{"formula": "a-InGaZnO4 at a low density of 5.24 g/cm³", "case": "Ga atom (bonded to 4 O; 3.27 Å from the defect) at an O vacancy (charge 0; the missing O was bonded to 1 In, 1 Ga and 1 Zn; nearest metals Zn at 1.7 Å, In at 1.7 Å, Ga at 2.8 Å, In at 3.1 Å and Ga at 3.3 Å)", "xc": "r2SCAN", "remark": "such values missed their lab check; a learned potential made the glass", "⁷¹Ga NMR quadrupolar coupling parameter C_Q [MHz]": 18.8, "quadrupolar asymmetry parameter ηQ": 0.85}